argyrodite Cu₇PSe₆ (space group P2₁3, no. 198) by HSE06 => theoretical least direct gap 0.94 eV, theoretical band gap with spin-orbit coupling 0.91 eV